First-principles data

EtSH adsorbed on bare α-quartz SiO2(0001), closed by siloxane bridges, non-dissociative adsorption, θ = 0.70 nm⁻² | ωB97M-V//r²SCAN+rVV10 (remark: not checked against measurements) | binding energy to the surface (negative if bound): -0.33 eV
zincblende GeSi, Pd in an interstitial position (Pd_i), using elemental reference phases for the atomic chemical potentials | HSE06 (remark: a lower state may be missing; a hybrid suits this metal reservoir poorly; not checked against measurements) | formation energy for EF in the middle of the band gap: 0.58 eV | energetically most favorable charge state, Fermi level halfway between VBM and CBM: 0.00 e | formation energy (charge 0, Fermi level at VBM): 0.58 eV
diamond cubic Si in #227, Y in an interstitial position (Y_i), total spin moment of 1 μB in the +2 charge state and 2 μB in the +1 charge state | HSE06 (remark: the spin is unsure; such values missed their lab check) | structural relaxation energy of the q = +2 state from the atomic positions of the q = +1 state: 0.06 eV | Huang–Rhys factor for lattice relaxation after the charge-state change +1 → +2, evaluated in charge state +2: 2.4 | 1D effective phonon energy ħΩ, charge +2, +2/+1 CCD: 27 meV | structural relaxation energy of the q = +1 state from the atomic positions of the q = +2 state: 0.06 eV | Huang–Rhys factor for lattice relaxation after the charge-state change +2 → +1, evaluated in charge state +1: 2.3 | 1D effective phonon energy ħΩ, charge +1, +2/+1 CCD: 26 meV
free-standing (101) slab of polar orthorhombic (Pca21) HfO2 with 12 cation layers, polar c axis, bare surfaces | r²SCAN+rVV10 (remark: not checked against measurements; it may have no barrier to the lower form; only metastable) | mean bond length in cation plane 7 from the P+ surface: 2.119 Å | mean bond length in cation plane 8 from the P+ surface: 2.117 Å | mean bond length in cation plane 9 from the P+ surface: 2.116 Å | mean bond length in cation plane 10 from the P+ surface: 2.122 Å | mean bond length in cation plane 11 from the P+ surface: 2.101 Å | mean bond length in cation plane 12 from the P+ surface: 2.063 Å
an isolated pair of neutral Rb and Ba atoms, lowest electronic state found, spin-unrestricted | scalar-relativistic MP2 (remark: unlike r2SCAN's) | net number of unpaired electrons at 0.6 Å: 3 | net number of unpaired electrons at 1.5 Å: 1
P4mm BaTiO3(001) ferroelectric capacitor with SrO-terminated SrRuO3(001) top and bottom electrodes in short circuit, ferroelectric thickness 17 cation layers, TiO2 terminal planes, -1% strain along both in-plane axes, cubic perovskite SrRuO3 contacts strained to match the film, ideally abrupt interfaces, one domain | RPBE on r²SCAN+rVV10 geometries (remark: not checked against measurements; sensitive to spin; a band edge is near the Fermi level in r2SCAN+rVV10, so carriers may spill into the film) | out-of-plane internal field E_int in the film (positive if parallel to the polarization): -2.8 MV/cm
clean (110)-oriented NiAl surface, F atom (bonded to 2 Al of the surface) of reacted SF6 (split into F3S (on Ni) and 3 × F (on Al)), areal coverage of 1.08 per square nanometer | r²SCAN ΔSCF on r²SCAN+rVV10 geometries (remark: not checked against measurements; other products may be lower) | F 1s core-level shift (CLS) from F bound to S in gas-phase SF6 after conversion to the vacuum scale by adding the adsorbate-free surface's work function: -5.22 eV | F 1s BE shift, initial-state part (adsorbate-free surface WF added, reference: F bonded to S in gas-phase SF6): -1.42 eV | final-state contribution to the F 1s core-level shift relative to F bonded to S in gas-phase SF6, with the work function of the adsorbate-free surface added: -3.80 eV
amorphous In-Ga-Zn-O (In:Ga:Zn = 1:3:2), Zn atom (bonded to 4 O; 3.31 Å from the defect) at an O vacancy holding two H (charge 0; as two H on metals; the missing O was bonded to 2 Ga and 1 Zn; nearest metals Ga at 1.9 Å, Ga at 2.0 Å, Zn at 2.2 Å, Ga at 3.1 Å and Ga at 3.2 Å) | r²SCAN (remark: such values missed their lab check; a learned potential made the glass) | ⁶⁷Zn NQCC (C_Q): -17.8 MHz | η (EFG): 0.31
the gas-phase dissociative ionization e⁻ + SbEtCl2 → SbCl2⁺ + C2H5 + 2 e⁻ | PBE0-D3(BJ)//ωB97X-D3(BJ) (remark: not checked against measurements) | thermochemical threshold Eth(0 K): 10.66 eV
*W(C2H5) → *W + *C2H5 on W(110) | RPBE//rev-vdW-DF2 (remark: this method puts whole depositions too far uphill) | ΔE_rxn (species adsorbed separately): -0.13 eV
HfZrO4 in Pc, W on Hf's site, net spin 1 μB at charge -3 and 0 μB at charge -4 | r²SCAN (remark: a lower electronic state was found; one charge would lose its carrier to a band; such values missed their lab check) | structural relaxation energy of the q = -3 state from the atomic positions of the q = -4 state: 1.10 eV | Huang–Rhys factor for lattice relaxation after the charge-state change -4 → -3, evaluated in charge state -3: 50 | 1D effective phonon energy ħΩ, charge -3, -3/-4 CCD: 18 meV | structural relaxation energy of the q = -4 state from the atomic positions of the q = -3 state: 0.64 eV | Huang–Rhys factor for lattice relaxation after the charge-state change -3 → -4, evaluated in charge state -4: 28 | 1D effective phonon energy ħΩ, charge -4, -3/-4 CCD: 14 meV
gas-phase dissociative ionization e⁻ + InEtCl → InEt⁺ + Cl + 2 e⁻ | ωB97M-V//ωB97X-D3(BJ) (remark: not checked against measurements) | thermochemical threshold Eth(0 K): 9.86 eV